Calculated properties

TaSb3O10 (P1)
functional: DFT (r2SCAN)
formation energy from the elements: -1.84 eV per atom